Calculated properties

Q: What does HSE06 ΔSCF on r²SCAN+rVV10 geometries give for a C atom (in C2H5Al; bonded to 3 H and Al) of the adsorbed product of the step O-AlMe2* + H → O-AlMe(CH2)* + H2 (earlier: AlMe3 monomer binds at O-H and loses Me as CH4) on α-cristobalite SiO₂(101) slab with single (Q3) silanols at a coverage of 4.9 nm⁻² (adsorbed at an areal density of 0.61/nm²) (remark: not checked against measurements; the product may have lower forms)?
A: The ΔBE(C 1s) vs. C bonded to 3 H and Al in AlMe3(g) is -0.27 eV.